Within transition-state theory with Eckart tunneling on PBE0-D3(BJ)//ωB97X-D3(BJ), the gas-phase formation of CoI(CO)$_{3}$ and SiH$_{2}$ICH$_{2}$CHCH$_{2}$ from Co(CH$_{2}$CHCH$_{2}$)(CO)$_{3}$ and SiH$_{2}$I$_{2}$ via ligand exchange (remark: not checked against measurements; needs a change of spin, so may be far slower; another path, which needs no crossing of spins, may set the rate) is found to have a decadic logarithm of the infinite-pressure rate coefficient in cm³ s⁻¹ molecule⁻¹ for the triplet route at 100 °C of -29.1, a decadic logarithm of the infinite-pressure rate coefficient in cm³ s⁻¹ molecule⁻¹ for the triplet route at 200 °C of -25.9, a decadic logarithm of the infinite-pressure rate coefficient in cm³ s⁻¹ molecule⁻¹ for the triplet route at 300 °C of -23.8 and a decadic logarithm of the infinite-pressure rate coefficient in cm³ s⁻¹ molecule⁻¹ for the triplet route at 400 °C of -22.3.
Within RPBE on r²SCAN geometries, Re substituting for Hf at the I2 intrinsic stacking fault on (0001) in Hf (space group P6$_{3}$/mmc) (remark: not checked against measurements; a lower structure may be missing) is found to have an E$_{seg}$ at the site nearest the fault plane, negative for binding of 0.037 eV and an E$_{seg}$ at the most stable site near the fault, negative for binding of -0.153 eV.
Within RPBE//r²SCAN+rVV10, the reaction Sb(CH3)3(g) → Sb(CH3)2* + CH3* (dissociative adsorption; Sb(CH3)2 goes to the Sb atom and CH3 to the Ga atom) at two bonded surface atoms (bare Ga and bare Sb) on clean GaSb(110) (1.58 nm² cell) (remark: r2SCAN+rVV10 missed its lab check on barriers; a higher saddle may lie on the way) is found to have a barrier height referenced to the adsorbed state of 1.78 eV, a transition-state energy relative to the separated reactants of 1.67 eV and an energy barrier of the reverse step of 1.93 eV.
Within harmonic transition-state theory on RPBE//rev-vdW-DF2, the reaction H2* → 2 H* on Ru(10-15) precovered with 2.4 acac per nm² (1.69 nm² cell, acac: acetylacetonate) is found to have a log10 of the reverse reaction rate per site in s⁻¹ at unit coverages and 300 °C of 6.7 and a log10 of the reactive uptake coefficient at 300 °C, excluding site blocking by the layer of -1.3.
Within detailed balance with unit sticking on optB88-vdW//rev-vdW-DF2, SiH3OC(CH3)(CHC(CH3)(O)) adsorbed on Ir(100) (remark: the same calculation in rev-vdW-DF2 missed its lab check on binding energies; a lower, chelated state may have been missed) is found to have a log10 k$_{des}$ (s⁻¹) at 200 °C of -2.5, a log10 k$_{des}$ (s⁻¹) at 300 °C of 1.4 and a log10 k$_{des}$ (s⁻¹) at 400 °C of 4.0.
Al(N(CH3)2)3(ad) + RuCl2(CO)3(ad) → Al(N(CH3)2)3Cl(ad) + RuCl(CO)3(ad) on RuAl(110) (Al/Ru-terminated) was studied in r²SCAN+rVV10//rev-vdW-DF2 (remark: this method puts whole depositions too far uphill; the slab's lower magnetic state isn't used), where its energy change of the surface reaction, each species adsorbed on its own equals -0.52 eV.
the step Rh(acac)(CO)$_{2}$* → Rh(CO)$_{2}$* + acac* on an Rh(211) slab carrying 7.9 preadsorbed NH per nm² (1.78 nm² cell, acac: acetylacetonate) was studied in optB88-vdW//rev-vdW-DF2 (remark: the same calculation in rev-vdW-DF2 missed its lab check on clean surfaces' barriers; DFT didn't follow the whole path; it binds differently on the clean surface), where its ΔE$_{TS}$ relative to the clean surface (gas-phase reference for both) equals 3.00 eV.
A C atom (bonded to 3 H and C; one of 4 alike) of intact adsorbed SiH3(NiPr2) on hydroxylated monoclinic ZrO$_{2}$($\bar{1}$11) surface (4.5 bridging OH/nm²) (coverage 0.75 per nm²) was studied in HSE06 ΔSCF on r²SCAN+rVV10 geometries (remark: its lab check passed, but had no case like this; a bond of the surface opens), where its BE(C 1s) relative to E$_{vac}$ of the surface prior to adsorption (single-line experimental calibration) equals 289.03 eV.
Within transition-state theory on HSE06-D3(BJ)//r²SCAN+rVV10 with a ωB97M-V cluster correction, the etch step (*Ge)(*GeH)2GeF + HF(g) + H2O(g) → (*GeH)2GeF2 + *GeH + H2O(g) (HF breaking the Ge-Ge back bond, with H2O as the proton's relay) on Ge(110), with one H on each top Ge atom (1.36 nm² cell) (remark: r2SCAN+rVV10 missed its lab check on barriers; a higher saddle may lie on the way; a lower path may exist) is found to have a log10 of the rate constant in s⁻¹ for reaction from the adsorbed state at 25 °C of -20.8, a log10 of the rate constant in s⁻¹ for reaction from the adsorbed state at 250 °C of -7.1 and a log10 of the rate constant in s⁻¹ for reaction from the adsorbed state at 600 °C of 0.1.
Within rev-vdW-DF2, Cp-covered Si-terminated Mo$_{5}$Si$_{3}$(110) (1.68 nm² cell) is found to have a work function at an adsorbate density of 4.2 nm⁻² of 4.32 eV, an average Bader charge per adsorbate at a coverage of 4.2 nm⁻² of -0.78 e, a work function at an adsorbate density of 4.8 nm⁻² of 4.07 eV, an average Bader charge per adsorbate at a coverage of 4.8 nm⁻² of -0.65 e, a work function at an adsorbate density of 6.0 nm⁻² of 4.20 eV and an average Bader charge per adsorbate at a coverage of 6.0 nm⁻² of -0.54 e.
Within binary-encounter-Bethe (BEB) theory on Hartree-Fock orbitals with an ωB97M-V threshold, gaseous AlMe2(CH2tBu) (name: dimethyl(neopentyl)aluminium) (remark: this method missed its lab check) is found to have a total electron-impact ionization cross section at the peak of 22.4 Å².
A strontium substitutional on boron in Al$_{7}$BN$_{8}$ (space group Cm) (an ordered alloy, with the pure elements as reservoirs) was studied in rev-vdW-DF2 with HSE06 band edges (remark: not converged with the cell's size; not checked against measurements), where its midgap formation energy equals 0.69 eV and its most stable charge state with the Fermi level at midgap equals -1 e.